| compound | space group | case | theory | remark | result |
|---|---|---|---|---|---|
| reaction Rh(C2H4)2(Cp)* → Rh(C2H4)2* + (Cp)* on Rh(211) precovered with 7.9 NH per nm² | - | A = 1.78 nm² | RPBE//rev-vdW-DF2 | any barrier to entering the layer is left out | transition-state energy referenced to the vapour-phase reactant 3.24 eV |
| glassy InGaZnO4 | - | Zn atom (with a share of the trapped electrons; neighbours O at 1.95 and 1.97 Å; H at 1.61 Å; nearest metal In at 2.63 Å; 1.61 Å from the defect) at an O vacancy holding one H (charge -1; as H on metal; the missing O was bonded to 2 In and 2 Zn; nearest metals Zn at 1.8 Å, Zn at 2.0 Å, In at 2.1 Å, In at 2.6 Å and Zn at 3.8 Å) | LAK on r2SCAN geometries | such values missed their lab check; a learned potential made the glass; it may ionize in a larger cell; metals trap two of the electrons, and in HSE06 such forms are almost never as stable as charge +1 | ⁶⁷Zn quadrupolar coupling constant C_Q 29.5 MHz; EFG asymmetry parameter η 0.34 |
| gaseous SnCl4(OH2) | - | name: aquatetrachlorotin | G0W0@ωB97X-D3(BJ)//ωB97X-D3(BJ) | not checked against measurements | binding energy of occupied level 8, counted from the highest, with levels of like energy grouped 14.8 eV; binding energy of occupied level 9, counted from the highest, with levels of like energy grouped 16.3 eV; binding energy of occupied level 10, counted from the highest, with levels of like energy grouped 17.7 eV; binding energy of occupied level 11, counted from the highest, with levels of like energy grouped 20.5 eV; binding energy of occupied level 12, counted from the highest, with levels of like energy grouped 24.7 eV; binding energy of occupied level 13, counted from the highest, with levels of like energy grouped 25.3 eV |
| reaction Ti(N(CH3)2)3(Cp)* → Ti(N(CH3)2)3* + (Cp)* on N/Ti-terminated TiN(100) | - | - | harmonic transition-state theory on rev-vdW-DF2 | this method missed its lab check on barriers; the saddle is mainly another motion than the bond's breaking | lg(k_fwd/s⁻¹) at 200 °C 7.8; lg(k_fwd/s⁻¹) at 300 °C 8.8; lg(k_fwd/s⁻¹) at 400 °C 9.5; log₁₀(k_−1/s⁻¹), reverse step, per site with θ = 1 for each reacting adsorbate, T = 300 °C -5.3; log10 of the probability of reaction per surface impingement from the gas at 300 °C -4.8 |
| BAs:Be (F-43m, [Be] = 1.1×10²¹ cm⁻³, 3.12% of the B sublattice) | - | periodic neutral impurities, r2SCAN lattice of the undoped host, spin-orbit coupling neglected | LAK on r2SCAN geometries | not checked against measurements | doped-to-undoped band velocity ratio at the Fermi surface, corrected for supercell band folding 0.98; spectral weight of the unfolded band at the Fermi surface 92 %; fraction of the band's weight on beryllium at the Fermi surface 3.2 %; Fermi-surface band character from the original atom on the dopant site, before substitution 1.4 % |
| interstitial B near the interface of amorphous HfO2 on amorphous InGaZn4O7 | - | 1.3 Å into the amorphous InGaZn4O7 from interface 2, bonded to 4 O at charge +3, Fermi level at the VBM of amorphous InGaZn4O7, against α-rhombohedral B | HISS | one site in one model; includes a wider rearrangement of the stack; not converged with the cell's size; not checked against measurements | defect formation energy E_f for q = +3 -13.07 eV |
| titanium silicide (TiSi2) | Cmcm, No. 63 | suspended 0.78 nm diameter [100]-oriented nanowire, 12-atom Ti4Si8 repeat unit | r²SCAN | magnetic here, unlike the bulk, perhaps spuriously | maximum magnetic moment per atomic site 0.89 Bohr magnetons; minimum local magnetic moment (negative if antiparallel to the largest) -0.34 Bohr magnetons; signed sum of atomic magnetic moments in the 12-atom cell 0.18 Bohr magnetons |
| H loss from SiH2I2* to give SiHI2* and H* on the Si-terminated (110) facet of Mo3Si already carrying 8.9 Si adatoms per nm² | - | A = 1.35 nm² | harmonic transition-state theory on rev-vdW-DF2 | this method missed its lab check on clean surfaces' barriers; an adsorbed state may be short-lived; DFT didn't follow the whole path | log₁₀(k_−1/s⁻¹), reverse step, per site with θ = 1 for each reacting adsorbate, T = 300 °C 2.7 |
| amorphous In-Ga-O with In:Ga = 1:1 | - | In atom (bonded to 4 O and 1 H; to 5 O without the defect; 2.10 Å from the defect) at an O vacancy holding one H (charge +1; as H on metal; the missing O was bonded to 3 In and 1 Ga; nearest metals In at 2.0 Å, In at 2.1 Å, Ga at 2.4 Å, In at 2.6 Å and In at 3.8 Å) | r²SCAN | not checked against measurements; a learned potential made the glass; without the cell's charged background, about 0.2 eV higher per unit of positive charge; with the core hole its sign may differ | initial-state chemical shift of the In 1s binding energy from its mean in the defect-free film 0.53 eV; initial-state In 1s core-level shift (CLS) from the same atom's binding energy in the pristine structure 0.44 eV |
| short-circuited metal-ferroelectric-metal capacitor with (001)-oriented Pca21 Hf0.5Zr0.5O2 and RuAl(110) electrodes | - | 8 cation planes thick, ordered alloy, CsCl-type RuAl strained to fit the film, abrupt single-domain model, polarization counted from cubic fluorite, with 1/2 O removed and 1/2 F added for each outermost cation at its top interface, polarized toward the top interface | PBEsol with a finer k-mesh on r2SCAN+rVV10 geometries | the same calculation in HSE06 missed its lab check | EC − EF at the interface that the polarisation points away from 1.44 eV; n-type Schottky barrier with polarisation pointing towards the interface 1.97 eV; hole SBH at the interface on the tail side of the polarization vector 2.61 eV; φBp at the interface where P points from the film into the electrode 2.08 eV |
| Nb2O5 with an amorphous structure | - | reaction Nb-O + H2 → Nb-H + H-O of one molecule with one Nb-O bond, attack at Nb 5-fold coordinated by O, leaving O 2-fold coordinated by Nb with a 99° bond angle, one 1.88 Å bond chosen for low TS and product energies | PBE0-D3(BJ) on r2SCAN+rVV10 geometries | a learned potential made the glass | calculated E_LUMO − E_HOMO at Γ for the starting cell without the molecule 4.87 eV; calculated zone-center band gap of the supercell with the intact molecule next to the reaction site 4.89 eV |
| 4H-SiC | - | complex formed by the N interstitial and a S dopant on a C site, 4H polytype, charge 0, spin 1/2, on the hexagonal site of C, about C1 symmetry, nucleus: S with 1 N at 1.59 Å and 3 Si at 2.07 to 2.37 Å, part of the defect, 2.14 Å from the atom with the most spin | PBEsol on HSE06 geometries | this charge is never the stable one; the isotropic part lacks core polarization | isotropic ³³S hyperfine constant 33.9 MHz; anisotropic ³³S hyperfine parameter b (A∥ = a + 2b) 1.97 MHz |
| β-Si3N4(0001) surface terminated with 6.0 NH2 and 6.0 NH per nm² | - | band of the wag of CH2 bonded to two C (mixed with the bend of CH bonded to two C and Ru; C-C stretch of CH bonded to two C and Ru; one mode per cell) at the reacting site after the step N-H* + Ru(EtCp)(dmpd) → N-Ru(EtCp)* + Hdmpd (dmpd = 2,4-dimethylpentadienyl), simulation cell of 1.5 nm² | GGA-PBEsol | not checked against measurements; the product may have lower forms; rough, from few k-points | in-plane IR intensity per cell (x + y) 5.7 km/mol |
| amorphous Ga-Zn oxide (Ga:Zn = 1:1) | - | O atom (bonded to 2 Ga and 2 Zn; 3.02 Å from the defect) at an O vacancy with one H 2.4 Å away (charge -1; as H on metal; the missing O was bonded to 1 Ga and 2 Zn; the metals nearest to the vacant site are Ga at 1.4 Å, Zn at 1.6 Å, Zn at 1.7 Å, Ga at 3.3 Å and Ga at 3.4 Å) | r²SCAN | such values missed their lab check; a learned potential made the glass; metals trap two of the electrons | C_Q (e²qQ/h) of ¹⁷O -3.32 MHz; EFG asymmetry parameter η 0.57 |
| amorphous indium gallium zinc oxide with an atomic ratio of In:Ga:Zn = 1:1:2 | - | O atom (neighbours Zn at 1.87 Å (which has 3 O), Zn at 1.94 Å (4 O), Zn at 1.94 Å (5 O); 3.26 Å from the defect) at an O vacancy holding one H (charge -1; as H on metal; the missing O was bonded to 2 In and 2 Zn; nearest metals Zn at 1.7 Å, Zn at 2.0 Å, In at 2.1 Å, In at 2.1 Å and In at 3.1 Å) | r²SCAN | such values missed their lab check; a learned potential made the glass; it may ionize in a larger cell; metals trap two of the electrons, and in HSE06 such forms are almost never as stable as charge +1 | C_Q (e²qQ/h) of ¹⁷O 4.07 MHz; EFG asymmetry parameter η 0.28 |
| interstitial H in amorphous In-Ge oxide (In:Ge = 5:1) | - | 155-atom sample no. 6, Fermi level at the conduction band minimum, against ½H2 | r²SCAN | a learned potential made the glass; the activation energy is too high, to judge by measurements on In-Ga-Zn oxides | E_f + Em (lowest formation energy, long-range migration barrier), q = +1 -0.44 eV |
| bare (110)-oriented NiAl surface | - | ordered monolayer of the sulfonic acid C12H26O3S (R-SO3H → RSO3* + ½ H2, R = dodecyl), Γ = 4.33 molecules nm⁻², 1/cell | optB88-vdW on rev-vdW-DF2 geometries | not checked against measurements; noisy by about 0.05 eV | WF of the uncoated surface 4.92 eV |
| amorphous indium gallium zinc oxide with an atomic ratio of In:Ga:Zn = 3:2:1 | - | In atom (bonded to 6 O; 2.57 Å from the defect) at interstitial H (charge +1; as a hydroxyl; nearest metals Zn at 2.4 Å, In at 2.6 Å, Zn at 2.8 Å, Ga at 3.2 Å and Ga at 3.4 Å) | r²SCAN | not checked against measurements; a learned potential made the glass; without the cell's charged background, about 0.2 eV higher per unit of positive charge; with the core hole its sign may differ | initial-state chemical shift of the In 1s binding energy from its mean in the defect-free film 0.03 eV; initial-state In 1s core-level shift (CLS) from the same atom's binding energy in the pristine structure 0.06 eV |
| additional C atom in a-Ru72B28 | - | one simulation cell, preferred (lowest-energy) site, with Ru at 1.97, 2.00, 2.03, 2.03, 2.11 Å, ZPE neglected | RPBE on rescaled r2SCAN geometries | not checked against measurements; a most stable site has a host atom moved to another place, and a lower one may have been missed; a learned potential made the glass | Es at the most stable site per atom (diamond reference) 0.43 eV |
| amorphous In-Zn oxide (In:Zn = 5:1) | - | Zn atom (bonded to 4 O at 1.92 to 2.05 Å), defect-free, quenched sample 4 | HSE06 on r2SCAN geometries | such values missed their lab check; a learned potential made the glass | ⁶⁷Zn quadrupolar coupling constant C_Q 17.5 MHz |
| decomposition of surface-bound MoF5 to surface-bound MoF4 and F on Mo(110) with 10.7 coadsorbed O atoms per nm² | - | A = 1.12 nm² | optB88-vdW//rev-vdW-DF2 | the same calculation in rev-vdW-DF2 missed its lab check on clean surfaces' barriers; the layer has a lower arrangement that the search missed; the barrier may be too high, as the path starts above the reactants' lowest state; the layer rearranges into a higher form than its reference, and a lower one may exist | transition-state energy referenced to the vapour-phase reactant -0.93 eV; change in transition-state energy from the clean surface, with both energies relative to the gas 3.06 eV |
| 2H-WSe2 | P63/mmc, No. 194 | complex formed by a Re dopant on a W site and a N dopant on a Se site, 2H polytype, experimental lattice constants, charge state 0 | r²SCAN | - | 2-atom average of the Se net atomic charge (Bader) at 4.2 Å from the defect center -0.56 e; Bader partial charge q on one tungsten atom lying 4.2 Å from the defect center 1.11 e |
| adsorbate-free GaN(10-10) with one Mg incorporated in the top layer at the closest like site not bonded to the reaction center | - | reaction NH3(g) → NH2* + H* (dissociative adsorption; NH2 goes to the Ga atom and H to the N atom) at two bonded surface atoms (bare Ga and bare N), surface supercell of 1.32 nm² | r2SCAN+rVV10 | not checked against measurements; the adsorbed state is at another site | precursor-state adsorption energy before reaction (negative = bound) -1.60 eV |
| gas-phase dissociation MoCl(NCMe)2⁺ (rearranged) → Mo(NCMe)2⁺ (rearranged) + Cl | - | NCMe: acetonitrile | ωB97M-V//ωB97X-D3(BJ) | not checked against measurements | dissociation energy (T = 0 K) 3.32 eV |